DFT results

chalcopyrite BeSnAs2 in I-42d, (110)-oriented surface, 15.8-Å-thick slab by HSE06+D3(BJ) -> computed band gap Eg 0.96 eV